Computed values

[evGW@r2SCAN] Ge2S3H2 (space group R-3), +1.5% biaxial strain in the (0001) plane: computed smallest valence-to-conduction band gap at the same k-point = 5.411 eV
[HSE06] Cu5S (space group C2/m) (remark: doubtful: it relaxed to a cell whose proportions differ from the given one's by over 8%; without LO-TO splitting): highest-frequency Γ mode without LO–TO splitting = 222 1/cm
[PBEsol] BaYSb (space group I4/mmm): density of states within about 0.2 eV of the Fermi energy = 1.355 states/eV per atom
[r2SCAN] magnesium carbodiimide (space group R-3m), -1% uniaxial strain along [0001]: cell volume per atom = 10.8 Å³/atom